Calculations on Au at the Σ3 (112)[1-10] symmetric tilt grain boundary in bcc Mo (one solute atom per 0.73 nm²) with RPBE (remark: only its sign in r2SCAN was checked against measurements) yield a free-surface minus interface segregation energy per solute atom (Rice-Wang, negative = embrittling), with the solute at its as-cleaved surface site of -1.38 eV.
Calculations on Re impurity at the Σ5 (310)[001] symmetric tilt grain boundary in face-centered cubic Cu (Γ = 1/0.81 atoms/nm²) with PBEsol (remark: only its sign in r2SCAN was checked against measurements) yield a Rice-Wang change in work of separation per solute atom, solute at its most stable site on either fracture surface (negative if embrittling) of 0.10 eV.